Simulation summary

amorphous TiO2 film surface with an areal OH density of 4.1/nm², reaction Ru(PhEt)(Et-chd) → Ru(PhEt)* + Et-chd (Ru(PhEt)(Et-chd) = (1-ethyl-1,4-cyclohexadiene)(ethylbenzene)ruthenium), simulation cell cross-section 1.46 nm² by rev-vdW-DF2//r²SCAN+rVV10 (remark: not checked against measurements; its electronic state is in doubt; may be too low, as electrons probably enter the slab's coarsely sampled conduction band; one patch of a glass that a learned potential made) => overall reaction energy, separated reactants to separated products 0.89 eV
SiH2I2 on the Si(100)-(2×1):F surface, one F on every dimer atom, coverage 0.85 per nm², reacted: split into SiH2FI (with F from the surface, unbound) and I (on Si), 1 I-Si bond opened by HSE06-D3//r²SCAN+rVV10 (remark: not checked against measurements; other products may be lower) => E_ads for reactive adsorption from the gas phase (negative if exothermic) -1.04 eV
encounter complex in the gas-phase protolytic reaction of AlH(CH3)2 with H2O2 yielding Al(CH3)2(OOH) and H2, S = 0 by PW6B95-D3(BJ)//ωB97X-D3(BJ) (remark: not checked against measurements) => enthalpy change from the free reactants at 298 K -72.9 kJ mol⁻¹
carbon (C) in Fd-3m, substitutional manganese, defect charge +1, spin moment 2 μB, phonon-electron scattering not included by r²SCAN + T-matrix and Boltzmann transport (remark: this method missed its lab check on dopants that give free carriers; leaves out scattering by the defect's spin or reorientation; rough, as it's largely extrapolated to long waves) => lattice part of the thermal conductivity at 300 K with 1 × 10²¹ defects per cm³ 174 W/m·K
amorphous InGaZnO4 with 6.9 OH per nm², reaction [C6H6N]* + Hf(NMe2)4 → NMe2* + [C6H6N]Hf(NMe2)3 (Hf(NMe2)4 = tetrakis(dimethylamido)hafnium) at a full inhibitor layer of aniline (bound by aniline + OH* → C6H6N* + H2O; 4.3 per nm²), less one molecule per cell,, 1.16 nm² cell by r²SCAN+rVV10 (remark: may be too low, as electrons probably enter the slab's coarsely sampled conduction band; one patch of a glass that a learned potential made; the slab has a lower form) => QTAIM charge of the reacting Zn atom at the transition state 1.26 e, QTAIM charge of the reacting Hf atom at the transition state 2.52 e
amorphous In-Ga-Zn oxide (In:Ga:Zn = 5:1:3), In atom (bonded to 5 O; to 6 O without the defect; 2.33 Å from the defect) at an O vacancy (charge +2; the missing O was bonded to 2 In, 1 Ga and 1 Zn; nearest metals In at 2.3 Å, In at 2.3 Å, Zn at 2.5 Å, Ga at 2.9 Å and In at 3.3 Å) by r²SCAN (remark: not checked against measurements; a learned potential made the glass; the structure isn't a minimum in HSE06; includes a lasting rearrangement of the glass; without the cell's charged background, about 0.2 eV higher per unit of positive charge; with the core hole its sign may differ) => initial-state In 1s core-level shift (CLS) from the mean In binding energy in the defect-free film 0.07 eV, ΔEB(In 1s, initial state) with respect to the same site in the defect-free cell -0.13 eV
lithium aluminide (LiAl) in Fd-3m, Li randomly substituted for Al, mean over directions with stationary atoms, defect-to-lattice-site ratio 6.2:100, or 12% of the aluminum positions by LDA + Kubo-Greenwood on PBEsol geometries (remark: not checked against measurements; over 15% unsure, as the sampled cells differ) => electrical resistivity in the T → 0 limit 65.8 μΩ·cm, concentration-normalised residual resistivity of the defects 11 μΩ cm per % of sites
gaseous Si(OtBu)3, name: tris(tert-butoxo)silicon by binary-encounter-Bethe (BEB) theory on Hartree-Fock orbitals with an ωB97M-V threshold (remark: not checked against measurements) => Maxwellian electron-impact ionization rate coefficient at Te = 2 eV 8.1e-16 m³/s, Maxwellian electron-impact ionization rate coefficient at Te = 3 eV 5.8e-15 m³/s, Maxwellian electron-impact ionization rate coefficient at Te = 5 eV 4e-14 m³/s, Maxwellian electron-impact ionization rate coefficient at Te = 10 eV 2.3e-13 m³/s
amorphous In-Zn mixed oxide with a molar In-to-Zn ratio of 1:3, O atom (bonded to 1 In and 3 Zn; 3.03 Å from the defect) at interstitial H (charge -1; as a hydroxyl; nearest metals Zn at 2.4 Å, Zn at 2.5 Å, Zn at 2.6 Å, Zn at 2.6 Å and Zn at 2.7 Å) by LAK on r²SCAN geometries (remark: such values missed their lab check; a learned potential made the glass; it may ionize in a larger cell; metals trap two of the electrons, and in HSE06 such forms are almost never as stable as charge +1; the sign means little, as η is near 1) => nuclear quadrupole coupling constant C_Q of ¹⁷O -1.61 MHz
hexafluoroacetylacetone (enol) adsorbed on dried amorphous SiO2, with strained, exposed Si and 1.4 free OH per nm², coverage 0.69 per nm², reacted: split into C5HO2F6 (on Si) and H (on O), 1 O-H bond opened by HSE06-D3//r²SCAN+rVV10 (remark: the same calculation in r2SCAN+rVV10 missed its lab check; one small patch, and a learned potential made the glass; the surface is metastable, as it has a lower form; other products may be lower) => E_ads for reactive adsorption from the gas phase (negative if exothermic) -2.64 eV
Pca2₁ ZrO2 with 6.25% Y on cation sites, compensated by vacancies on 1.56% of O sites, (001) film, 0% biaxial strain, Zr30Y2O63 SQS cell, homogeneous polarization switching via the tetragonal phase by r²SCAN+rVV10 => transition-state volume per cation 34.27 Å^3, calculated Eg (at the transition state) 4.09 eV
gas-phase reaction Al(MeCp)Cl2 → AlHCl2 + cyclo[C(CH2)CHCHCHCH] by rev-vdW-DF2//PBE0-D3(BJ) (remark: not checked against measurements) => molar reaction enthalpy at 298 K 181.4 kJ mol⁻¹